First-principles data

crystal  symmetry  functional  density [g/cm³]  energy above competing phases [meV/atom]  cohesive energy [eV/atom]
ZnSrB<sub>2</sub>O<sub>5</sub>  C2  r2SCAN+rVV10  4.06  35  6.04